Sc4BiSb3S4 (I4mm) by HISS → D(E) averaged from about 0.4 eV below to about 0.4 eV above EF 0.325 states/eV per atom
NiZrHfSi3 (No. 38) by DFT-r2SCAN → D(E) averaged from about 0.2 eV below to about 0.2 eV above EF 0.592 states/eV per atom
Zn2CdMgS4 (No. 8) by TM → calculated direct gap Eg,dir 2.063 eV
In2N (No. 141), at the lattice parameters of Sc2N by DFT-PBEsol (remark: without LO-TO splitting) → highest optical phonon frequency at Γ 462 cm-1
Cr3VB2 (No. 42), +1.6% strain along the [001] axis, no transverse cell relaxation by DFT-r2SCAN (remark: without LO-TO splitting) → highest optical phonon frequency at Γ 680 cm-1
VYS4 (No. 2), at 1 GPa by HSE06+D3 → unit cell dimension a 6.461 Å, cell length b 6.608 Å, c lattice constant 6.744 Å, ρ_calc 3.134 g cm⁻³, average nearest-neighbor distance ⟨dNN⟩ 2.214 Å, minimum first-shell coordination distance d_min of V 2.080 Å
VSr3AsO8 (No. 160) by DFT-r2SCAN → ρ_calc 4.719 g cm⁻³, average nearest-neighbor distance ⟨dNN⟩ 1.874 Å, unit cell dimension a 5.599 Å, c lattice constant 20.09 Å, average distance from V to its 4 nearest neighbors 1.706 Å
LaVO4 (lanthanum vanadate) (No. 88), I41/a starting geometry by BEEF-vdW → formation enthalpy -3.09 eV/atom
PbCdSe2 (No. 123) by HSEsol → mean atomic volume 25.3 Å³ per atom
rock salt lead selenide (No. 225), biaxial ε∥ = -1.2%, (110) plane by vdW-DF2 → strain energy 2.400 meV per atom, average in-plane stress (σxx + σyy)/2 (tensile > 0) -0.977 GPa
CdAgNaSiS2Se2 (No. 1) by DFT-r2SCAN → static εr 8.4
Sr5BaSSe3Te2 (No. 8), -0.8% strain applied along the [100] axis by DFT-PBEsol → lowest zone-center optical phonon frequency (negative if imaginary) 48.22 cm-1
SnC (P42/mnm) by PET-OMAD-S+D3(BJ) (machine-learned potential) → mean atomic volume 16.4 Å³ per atom
SnSrS2 (No. 26) by rVV10 → electron effective mass m* 0.13 m_e
Sc4Y3N7 (Immm) by EV93 → calculated band-gap energy 0.26 eV
W2MoHf3N6 (No. 155) by DFT-r2SCAN → mean atomic volume 12.6 Å³ per atom